HSE06 run on hexagonal Ta3AsP2 (P-6m2) (remark: doubtful: it includes the strain energy of another functional's geometry) finished: ΔEf = -1.0 eV per atom
rev-vdW-DF2 run on trigonal SnVS2Se2 (P-3m1), aluminum dopant on a tin site, 1-in-4 replacement finished: ΔE_sub = -1.5 eV